Computed values

an O vacancy with 2 N in place of 2 O beside it near the interface of amorphous Al2O3 on amorphous InGaZnO4, 6.4 Å into the amorphous InGaZnO4 from interface 1 | hybrid DFT (HSE06) (remark: one site in one model; the defect moves or rebonds away from this site; a lower structure may be missing; includes a wider rearrangement of the stack; an unsure charge correction; not checked against measurements) | passivation reaction energy (negative if exothermic) exchanging atoms with N2 molecules and O2 molecules (Fermi level at mid-gap of amorphous InGaZnO4) 6.72 eV
an O vacancy with 2 N in place of 2 O beside it near the interface of amorphous Al2O3 on amorphous InGaZn4O7, 0.2 Å into the amorphous Al2O3 from interface 1 | HISS (remark: one site in one model; a nearby site is lower; a lower state of another sort isn't counted; a lower structure may be missing; includes a wider rearrangement of the stack; not checked against measurements) | passivation reaction energy (negative if exothermic) exchanging atoms with N2 molecules and O2 molecules (Fermi level at mid-gap of amorphous InGaZn4O7) 8.26 eV